Computed values

Compound & Space group & Method & Remark & Energy of mixing from Ga5P4As and Ga5Sb4As in the R3m structure [meV/atom] \\
\hline
Ga$_5$Sb$_2$P$_2$As & No. 6 & DFT (PBE) & doubtful: it includes the strain energy of another functional's geometry & 48.27 \\